When PbTiN₂ (#166) is calculated with r²SCAN, the density of states within about 0.2 eV of the Fermi energy is 0.134 states/eV per atom. We ran GGA-PBE on ordered In₀.₅Sc₀.₅N (#156) (under biaxial strain of +2% in the (0001) plane) and found that its conduction-band effective mass is 0.19 m_0. We ran GGA-PBEsol on MgZn2O3 (C2/m) (remark: doubtful) and found that its directional harmonic mean hole mass ⟨1/m_h*⟩⁻¹ is 1.628 m_0. When Rb₂AuCuO₂ (#12) is calculated with SevenNet-0 (machine-learned potential), the modulus of rigidity (Hill average) is 9.46 GPa, the E_Hill is 24.56 GPa, the ν (Hill average) is 0.298, the polycrystalline P-wave velocity is 2.583 km/s, the isotropic aggregate V_S is 1.386 km/s and the Debye characteristic temperature from elastic data is 155.4 K. When La₂RuAlO₆ (#12) is calculated with optB88-vdW, the magnetization M is 0.10 μB per atom. When GaAlP2 (P-4m2) is calculated with MACE-MPA-0 (machine-learned potential), the modulus of rigidity (Hill average) is 42.91 GPa, the E_Hill is 110.7 GPa, the single-crystal elastic constant C11 is 155.3 GPa, the single-crystal elastic constant C12 is 38.77 GPa, the single-crystal elastic constant C13 is 68.80 GPa and the single-crystal elastic constant C33 is 124.1 GPa. We ran DFT-LDA on ordered Hf₀.₅Ti₀.₅N (#12) and found that its density of states within about 0.2 eV of the Fermi energy is 0.398 states/eV per atom. When Ta₃Si₄C₅Ge₂ (#8) is calculated with GGA-PBEsol, the D_calc is 8.311 g cm⁻³, the mean distance to the closest neighbouring atom is 1.974 Å, the a is 12.32 Å, the cell length b is 3.093 Å, the c lattice constant is 9.049 Å and the β (conventional cell) is 94.24 degrees.